First-principles data

According to DFT (LDA), tetragonal hafnium orthosilicate (HfSiO₄) (I4₁md, tetragonal) (remark: doubtful: it includes the strain energy of another functional's geometry) has a mixing enthalpy with respect to P42/mnm HfO₂ and P42/mnm SiO₂ of 161.5 meV per atom.